Simulation summary

Compound; Symmetry; System; Theory; Remark; E_surf [J/m²]
Sr6InAl; I4/mmm; (100) surface, 14.3 Å film; rMS-RPBEl; doubtful: it includes the strain energy of another functional's geometry; 0.4
Sb3Te2Se2; C2/m; (110) surface, 12.2 Å film; HISS; doubtful: it includes the strain energy of another functional's geometry; 0.1
(11-20) trigonal GaIrO6Sr surface; No. 149; 7.7 Å thick layer; DFT (PBEsol); -; 0.8
(100) orthorhombic cobalt phosphosulfide surface; No. 31; 13.4 Å thick layer; DFT-LDA; doubtful: it includes the strain energy of another functional's geometry; 1.9
(11-20) trigonal MgS3Y2 surface; No. 164; 7.6 Å thick layer; HSE06 hybrid DFT; doubtful: it includes the strain energy of another functional's geometry; 1.0
(010) monoclinic CuGaV2 surface; No. 11; 4.7 Å thick layer; HISS; doubtful: it includes the strain energy of another functional's geometry; 2.2
(10-10) rhombohedral Ni3Pd surface; No. 166; 3.7 Å thick layer; PBEsol+SOC; -; 2.3
(110) orthorhombic ordered Cd0.5Zn0.5S0.5Se0.5 surface; No. 31; 14.0 Å thick layer; MS1; doubtful: it includes the strain energy of another functional's geometry; 0.3
Lu2ZrO5; Cmcm; (110) surface, 7.6 Å film; PET-OMat-S (machine-learned potential); -; 0.8
(11-20) rhombohedral AgF6K surface; No. 166; 7.7 Å thick layer; r2SCAN meta-GGA; -; 0.1
(001) cubic AsRhTe surface; No. 198; 6.2 Å thick layer; DFT-LDA; doubtful: it includes the strain energy of another functional's geometry; 1.1
(101) tetragonal La2O5Te2Zr2 surface; No. 139; 4.1 Å thick layer; HSE06 hybrid DFT; -; 0.7
InGaWO6; P-421m; (100) surface, 4.7 Å film; DFT (PBEsol); -; 0.9
(11-20) trigonal MgPb2SSe2 surface; No. 156; 6.1 Å thick layer; r²SCAN+rVV10+SOC; doubtful: it includes the strain energy of another functional's geometry; 0.6
(100) tetragonal AuCuNi2 surface; No. 119; 5.5 Å thick layer; r2SCAN meta-GGA; doubtful; 1.9
(001) monoclinic Ag8Au2In surface; No. 12; 18.7 Å thick layer; DFT (PBEsol); -; 1.3
(10-10) trigonal Al2Cs2O7Sb2 surface; No. 164; 9.9 Å thick layer; DFT (PBEsol); -; 1.0
(10-10) hexagonal Ca3GeIn3Pd2 surface; No. 189; 6.6 Å thick layer; SevenNet-0 (machine-learned potential); -; 0.6
(100) tetragonal CdNa2O4Ti surface; No. 82; 10.2 Å thick layer; DFT (PBEsol); -; 0.9
Co5Pd3; R3m; (11-20) surface, 5.2 Å film; MEAM (force field); -; 2.0
(010) orthorhombic SeTe surface; No. 19; 9.9 Å thick layer; DFT (PBEsol); -; 0.2
(100) orthorhombic MoO3Y surface; No. 62; 5.9 Å thick layer; DFT (PBEsol); "not the ground state; doubtful: the cells may be in different spin or electronic states, so their differences needn't come from the stated change"; 1.1
(11-20) rhombohedral AlCaGaIr surface; No. 160; 12.8 Å thick layer; BEEF-vdW; doubtful: it includes the strain energy of another functional's geometry; 1.2
Ga3NAsSb; Imm2; (010) surface, 9.8 Å film; DFT (PBEsol); -; 0.3
(100) orthorhombic AgCsSe4 surface; No. 19; 8.6 Å thick layer; DFT (PBEsol); -; 0.3
Zr3Nb2N5; C2/m; (100) surface, 13.8 Å film; BEEF-vdW; doubtful: it includes the strain energy of another functional's geometry; 2.5
(010) monoclinic GeN4Si2 surface; No. 11; 5.9 Å thick layer; r2SCAN meta-GGA; -; 2.6
(001) tetragonal Al3Ru surface; No. 136; 9.8 Å thick layer; PET-OMat-S (machine-learned potential); -; 1.9
(110) thortveitite-type cobalt pyroarsenate surface; -; 9.9 Å thick layer; DFT (PBEsol); doubtful: the cells may differ in a second way, such as a distortion that only some of them made, so their differences needn't come from the stated change; 0.6
(11-20) rhombohedral Al4Ge2NiY surface; No. 166; 8.1 Å thick layer; HSE06 hybrid DFT; doubtful: it includes the strain energy of another functional's geometry; 1.4
(11-20) hexagonal ordered CaZnSi0.5Ge0.5 surface; No. 187; 6.3 Å thick layer; r²SCAN+D3(BJ); -; 1.4
Rb2Na3Br5; C2/m; (010) surface, 4.5 Å film; BEEF-vdW; doubtful: it includes the strain energy of another functional's geometry; 0.2